(110)-oriented tetragonal Hf₅Se₄ surface in I4/m by r2SCAN (remark: on (110), next to Hf) -> dissociation barrier of adsorbed H₂O (r2SCAN) 0.53 eV, energy of dissociatively adsorbed H₂O with adjacent fragments, using the r²SCAN functional -2.07 eV, ETS for H₂O dissociation in r2SCAN -0.176 eV
(101)-oriented orthorhombic InHg₂Br surface in Cmcm by r2SCAN+rVV10 -> surface energy γ 0.29 J/m²
Pd2In in Pnma by r2SCAN -> K0 147 GPa
trigonal ZnTc₂Ti₃ in P3̄m1 by r2SCAN+rVV10 -> mean atomic volume 14.7 Å³ per atom
triclinic CrSc₇La₈O₂₄ in P1̄ by HSE06 -> mass density 5.91 g/cc, energy relative to the most stable decomposition products 5 meV/atom
(112)-oriented stannite-type SnCdCu₂Te₄ surface by r2SCAN (remark: may be polar) -> surface energy γ 0.36 J/m²
hexagonal Ti₅Si₃ by PBEsol -> mass density 4.47 g/cc, energy relative to the most stable decomposition products -38 meV/atom, density of states at the Fermi level 0.53 per eV per atom [measured: density 4.31 g/cm³ (hexagonal)]
Co5Te4O11Cl4 in P-1 by r2SCAN+U+rVV10 -> energy cost of exfoliation per unit area (ΔE_exf) 18.5 meV Å⁻²
(001)-oriented orthorhombic V₄P₃ surface in Cmcm by r2SCAN -> surface energy γ 1.96 J/m²
rhombohedral Cu₃Pt₅ in R3̄m, C at an interstitial site by r2SCAN -> change in total cell magnetisation on addition of one carbon atom 0.00 μB
Cu2CdSn3S8 in R-3m by r2SCAN+rVV10 -> net magnetization 0.00 Bohr magnetons per atom
hexagonal V₃Sn₅O₁₂F in P6₃/m by r2SCAN -> E_f -1.99 eV atom⁻¹